{"compound": "TaIrCu₄", "space_group": "F4̄3m", "method": "PET-OMat-S (machine-learned potential)", "longitudinal sound velocity vl (polycrystalline) [km s⁻¹]": 4.813, "aggregate shear-wave velocity VS [km s⁻¹]": 2.513, "ΘD (elastic) [K]": 357.3}
{"compound": "LiAg₂NbSe₄", "space_group": "P4̄2m", "method": "optB88-vdW", "average electron effective mass [m₀]": 1.16}
{"compound": "LaZn2Ge2", "space_group": "P-3m1", "method": "DFT-PBEsol", "average volume per atom [Å^3/atom]": 21}
{"compound": "ordered LaCo₂Sb₀.₅As₁.₅", "space_group": "Amm2", "method": "DFT-r2SCAN", "average distance between Sb and its 4 nearest neighbours [Å]": 2.500}
{"compound": "Ga3AlAsBi3", "space_group": "Pmm2", "system": "on the lattice of Ga3AlAsSb3", "method": "BLYP", "computed E_gap [eV]": 0.0}
{"compound": "ScTlSnBr₆", "space_group": "P312", "system": "+1.5% uniaxial strain along [1-100]", "method": "SCAN0", "computed direct band gap [eV]": 4.595}
{"compound": "Ge₉C", "space_group": "R3m", "system": "+0.8% uniaxial strain along [0001]", "method": "PET-OMAD-S (machine-learned potential)", "average volume per atom [Å^3/atom]": 21}
{"compound": "Sr₂FeAuP₂", "space_group": "P6̄m2", "method": "PBEsol+SOC", "remark": "not the ground state", "density of states N(E) averaged over approximately EF ± 0.2 eV [states/eV per atom]": 0.788, "largest local spin magnetic moment μ_spin [μB]": 2.230, "maximum on-site orbital magnetic moment (absolute value) [μB]": 0.086}